Calculated properties

amorphous TiO2 surface bearing 4.1 OH groups per nm², reaction O-H* + Ru(dmbd)(CO)3 → O-Ru(CO)3(dmbd·H)* (Ru(dmbd)(CO)3 = tricarbonyl(2,3-dimethylbutadiene)ruthenium), 1.46 nm² surface unit cell
functional: r2SCAN+rVV10
remark: one patch of a glass that a learned potential made
length of the new H-C bond in the product: 1.08 angstrom
length of the new Ru-O bond in the product: 2.25 angstrom

amorphous SiO2 surface bearing 4.1 OH groups per nm², reaction O-H* + Ru(cymene)(chd) → O-Ru(cymene)(chd·H)* (Ru(cymene)(chd) = (1,3-cyclohexadiene)(p-cymene)ruthenium), 1.45 nm² surface unit cell
functional: r2SCAN+rVV10
remark: one patch of a glass that a learned potential made; the slab has a lower form
length of the new H-C bond in the product: 1.09 angstrom
length of the new Ru-O bond in the product: 2.18 angstrom

OH-terminated disordered RuO2 layer on Ru(0001) at 3.8 OH/nm², modelling native ruthenium oxide, reaction O-H* + Ru(tmm)(CO)3 → O-Ru(CO)3(tmm·H)* (Ru(tmm)(CO)3 = tricarbonyl(trimethylenemethane)ruthenium), 1.57 nm² surface unit cell
functional: r2SCAN+rVV10
remark: one patch of a glass that a learned potential made
length of the new H-C bond in the product: 1.09 angstrom
length of the new Ru-O bond in the product: 2.11 angstrom

β-Si3N4(0001) surface terminated with 6.0 OH nm⁻² and 6.0 NH nm⁻², reaction O-H* + Ru(tmm)(CO)3 → O-Ru(CO)3(tmm·H)* (Ru(tmm)(CO)3 = tricarbonyl(trimethylenemethane)ruthenium), 1.50 nm² surface unit cell
functional: r2SCAN+rVV10
remark: the slab has a lower form
length of the new H-C bond in the product: 1.09 angstrom
length of the new Ru-O bond in the product: 2.15 angstrom

AlN(0001), with NH2 on three in four of the top Al atoms and NH3 on the rest, reaction N-H* + Ru(cymene)(chd) → N-Ru(chd)(cymene·H)* (Ru(cymene)(chd) = (1,3-cyclohexadiene)(p-cymene)ruthenium), 1.00 nm² cell
functional: r2SCAN+rVV10
remark: the path runs on past a lower product; the polar slab has an unscreened field
length of the new H-C bond in the product: 1.10 angstrom
length of the new Ru-N bond in the product: 2.02 angstrom

hydroxylated monoclinic ZrO2(-111), with 4.5 bridging OH per nm², reaction O-H* + Ru(chd)(CO)3 → O-Ru(CO)3(chd·H)* (Ru(chd)(CO)3 = tricarbonyl(1,3-cyclohexadiene)ruthenium), 1.33 nm² cell
functional: r2SCAN+rVV10
length of the new H-C bond in the product: 1.09 angstrom
length of the new Ru-O bond in the product: 2.06 angstrom

stepped (0001) surface of 4H-SiC (bilayer step height), all other surface sites capped by H, reaction CH3* → CH2* + H* (decomposition of an adsorbed fragment; the group's H moves to a surface C atom that is two bonds from its site) at two neighbouring atoms of a step's edge (C-CH3 and bare C), surface cell area 2.62 nm²
functional: r2SCAN+rVV10
H-C bond length of the newly formed bond in the product: 1.10 angstrom